formula, space group, case, theory, remark, "activation energy for vacancy-mediated diffusion at equilibrium, referenced to the most stable site [eV]"
Ag, Fm-3m, dissolved Ni, PBEsol on r2SCAN geometries, the same calculation in r2SCAN missed its lab check on differences between solutes, 2.00
rhenium, "P63/mmc, #194", Ge impurity, RPBE on r2SCAN geometries, the same calculation in r2SCAN missed its lab check on differences between solutes, 4.42
iridium, "Fm-3m, #225", Sb impurity, optB86b-vdW on r2SCAN geometries, the same calculation in r2SCAN missed its lab check on differences between solutes, 3.77
niobium, "Im-3m, #229", Y impurity, RPBE on r2SCAN geometries, the same calculation in r2SCAN missed its lab check on differences between solutes, 2.57